DFT results

We ran rev-vdW-DF2 on an ordered monolayer of the thiol C10H5F17S (R-SH → RS* + ½ H2, R = 1H,1H,2H,2H-perfluorodecyl) on (111) face of bare rhodium (3.22 molecules/nm², 2 per cell) (remark: this kind of calculation missed its lab check; such tilts were far too large) and found that its tail tilt ⟨θ⟩ from the surface normal is 37 degrees.

We ran rev-vdW-DF2 on an ordered monolayer of the carboxylic acid C8H8O2 (R-COOH → RCOO* + ½ H2, R = benzyl) on (111) face of bare aluminum (4.84 molecules/nm², 2 per cell) (remark: this kind of calculation missed its lab check; such tilts were far too large) and found that its tail tilt ⟨θ⟩ from the surface normal is 38.5 degrees.

We ran rev-vdW-DF2 on an ordered monolayer of the amine C8H19N (R-NH2 → RNH2*, R = octyl) on unpassivated (010) face of β-Ga2O3 (2.91 molecules/nm², 2 per cell) (remark: this kind of calculation missed its lab check; such tilts were far too large; includes a rearrangement of the surface) and found that its tail tilt ⟨θ⟩ from the surface normal is 62.5 degrees.

We ran rev-vdW-DF2 on an ordered monolayer of the carboxylic acid C7HF5O2 (R-COOH → RCOO* + ½ H2, R = pentafluorophenyl) on (111) face of bare iridium (3.93 molecules/nm², 2 per cell) (remark: this kind of calculation missed its lab check; such tilts were far too large) and found that its tail tilt ⟨θ⟩ from the surface normal is 8 degrees.